Computed values

With MVS, we obtain for TiAl3-type Pd3In (uniaxial strain ε = +2.25% along [110]) a computed band gap of 0.0 eV.